## amorphous InGaZnO_x (In/Ga/Zn molar ratio 1/4/1), O atom (bonded to 3 Ga at 1.83 to 1.99 Å), no defects, quench #7
r2SCAN with semicore states results
remark: such values missed their lab check; a learned potential made the glass
quadrupole coupling C_Q of ¹⁷O: -4.81 MHz

## monoclinic ZrO2 (space group P21/c), Tc on Zr's site, charge -1, spin 1, about C1 symmetry, nucleus: O with 1 Tc at 2.00 Å and 2 Zr at 2.06 to 2.10 Å, 2.0 Å from the atom with the most spin
r2SCAN on HSE06 geometries results
remark: in a test radical the isotropic part was over 25% off the all-electron value
isotropic ¹⁷O hyperfine coupling a: -4.86 MHz
axial ¹⁷O hyperfine coupling b (A∥ = a + 2b): -3.02 MHz

## baddeleyite-type HfO2, nearest-neighbor C_{O}–Nb_{Hf} pair, charge +2, spin 1/2, on the O site with 3 Hf at a mean 2.08 Å, about C1 symmetry, nucleus: O with 1 C at 1.40 Å, 1 Nb at 2.19 Å and 2 Hf at 2.23 to 2.24 Å, 1.4 Å from the atom with the most spin
HSE results
principal ¹⁷O hyperfine value (smallest in size): 1.13 MHz
principal ¹⁷O hyperfine value (middle in size): 3.50 MHz
principal ¹⁷O hyperfine value (largest in size): -35.6 MHz
core-polarization part of the isotropic ¹⁷O hyperfine coupling: 9.49 MHz

## wurtzite AlN (space group P63mc), C on N's site next to Mg on Al's site, charge +1, spin 1/2, about C1 symmetry, nucleus: N with 4 Al at 1.85 to 1.90 Å, 3.09 Å from the atom with the most spin
HSE results
remark: this charge is never the stable one
principal ¹⁴N hyperfine value (smallest in size): 4.97 MHz
principal ¹⁴N hyperfine value (middle in size): 5.00 MHz
principal ¹⁴N hyperfine value (largest in size): 11.7 MHz
core-polarization part of the isotropic ¹⁴N hyperfine coupling: -2.06 MHz

## monoclinic Ga2O3, nearest-neighbor Sn_{Ga}–O_{i} pair, charge 0, spin 1/2, on the Ga site with 6 O at a mean 2.00 Å, about C1 symmetry, nucleus: Ga with 6 O at 1.86 to 2.20 Å, 3.37 Å from the atom with the most spin
DD-PBE0 on HSE06 geometries results
remark: this charge is never the stable one
quadrupole coupling eQVzz/h of ⁶⁹Ga: -25.1 MHz
net spin on the atom (in its Voronoi cell): -0.002 electrons

## reaction AlH3(N(CH3)3)* → AlH2(N(CH3)3)* + H* on a ruthenium (0001) surface precovered with 9.8 O nm⁻², 1.02 nm² of surface per periodic cell
harmonic transition-state theory on optB88-vdW//rev-vdW-DF2 results
remark: the same calculation in rev-vdW-DF2 missed its lab check on clean surfaces' barriers; it may split as it lands; the layer rearranges into a higher form than its reference, and a lower one may exist; may be too fast, as any rise to the separated fragments isn't counted
log10 of the forward rate constant in s⁻¹ (200 °C): 7.2
log10 of the forward rate constant in s⁻¹ (300 °C): 8.2
log10 of the forward rate constant in s⁻¹ (400 °C): 8.9

## OH adsorbed on GaN(10-10), with one OH on each top Ga and one H on each top N, associative (non-dissociative) adsorption at 1.01 nm⁻²
RPBE-D3//r2SCAN+rVV10 results
remark: not checked against measurements; at best metastable, as a reacted form is lower in r2SCAN+rVV10
adsorption energy (negative if bound): -0.53 eV

## hexagonal La2O3 (space group P-3m1), Fe_{La} defect, charge +3, spin 2, about C1 symmetry, nucleus: O with 1 Fe at 1.70 Å and 3 La at 2.65 to 2.94 Å, 1.7 Å from the atom with the most spin
r2SCAN on HSE06 geometries results
remark: this charge is never the stable one; a lower, rearranged state exists
quadrupole coupling eQVzz/h of ¹⁷O: -5.80 MHz
net spin on the atom (in its Voronoi cell): 0.206 electrons

## bare Rh(111), ordered monolayer of the thiol C11H24OS (R-SH → RS* + ½ H2, R = 11-hydroxyundecyl), 5.36 molecules per nm², 1 per cell
rev-vdW-DF2 results
remark: this kind of calculation missed its lab check; such changes were mostly too negative
change in work function on coating: -2.26 eV

## Mo (space group Im-3m), (100) cleavage through a layer of substitutional In on Mo sites, 1 In per 4 primitive in-plane unit cells (planar density 2.52 × 10¹⁴ cm⁻²), electrically neutral cell, fracture plane between layers initially 1.58 Å apart
r2SCAN+rVV10 on r2SCAN geometries results
remark: not checked against measurements; r2SCAN probably overstates the clean faces' magnetism
change in the rigid work of separation per In atom (from the pure crystal's): -2.86 eV
peak traction (in rigid separation, estimated at r2SCAN's peak opening): 38.9 GPa
relative change in the peak traction (from the pure crystal's, estimated at r2SCAN's peak opening): -12.8 %

## gas-phase oxidative addition Rh(C2H4)(acac) + N2H4 → Rh(C2H4)(acac)(NH2)2, acac: acetylacetonate
PW6B95-D3(BJ)//ωB97X-D3(BJ) results
remark: the same calculation in ωB97M-V missed its lab check on activation energies; spin-contaminated
activation enthalpy at 298 K (from separated reactants, singlet path): 43.5 kJ/mol

## Ge(100)-2×1 surface saturated with H–Ge–Ge–SH dimers, all oriented the same way within a row, W atom (in F5W; bonded to 5 F, and to S of the surface) of the adsorbed product of the step S-H* + WF6 → S-WF5* + HF, coverage 0.78 × 10¹⁴ cm⁻²
r2SCAN ΔSCF on r2SCAN+rVV10 geometries results
remark: its lab check passed, but had no case like this; its calibration, in a metal, may not carry over; the product may have lower forms; less sure, as electrons probably drifted into a level that the hole pulls down; functionals disagree widely; less sure for a transition metal in a compound
core-level W 4f7/2 binding energy (from the vacuum level of the adsorbate-free surface, calibrated to one measured line): 40.40 eV

## rutile SnO2 (space group P42/mnm), Cu on Sn's site, charge 0, spin 3/2, about C2v symmetry, nucleus: Sn with 6 O at 2.02 to 2.22 Å, 3.92 Å from the atom with the most spin, mean of 2 alike
PBEsol on HSE06 geometries results
remark: the ground state is unsure; the isotropic part lacks core polarization
isotropic ¹¹⁹Sn hyperfine coupling a: 34.2 MHz
axial ¹¹⁹Sn hyperfine coupling b (A∥ = a + 2b): 0.33 MHz

## β-Si3N4(10-10) slab capped with 4.5 NH2/nm² and 4.5 NH/nm², etch step (*N)2SiF2 + HF(g) + HF(g) → (*N)SiF3 + *NH + HF(g) (HF breaking the Si-N back bond, with a second HF as the proton's relay; once the site has reacted with 1 HF), computational cell spanning 1.32 nm² in the surface plane
r2SCAN+rVV10 results
length of the new Si-F bond in the product: 1.65 Å
length of the new N-H bond in the product: 1.01 Å

## Ag interstitial in hydrogenated amorphous silicon carbonitride (a-SiCN:H, 39 at.% H), mean over the most stable site of each cell
DD-PBE0 on r2SCAN geometries results
remark: not checked against measurements; the glass is a bond-switching model; charge or spin leaves the guest in some cells; this method may prefer other sites
transition level above valence band (+2/+1): 0.41 eV

## W (space group Im-3m), step along [010] on the (100) surface, unreconstructed, one layer high, from the vicinal (301) surface with terraces 4.7 Å wide, for the W atom with 8 neighbours within 3.28 Å
GGA-PBEsol results
outward displacement from the bulk site (normal to the vicinal surface): -0.20 Å
mean change in its bond lengths from the bulk: -3.0 %
centre of its occupied d states (relative to the Fermi level): -2.27 eV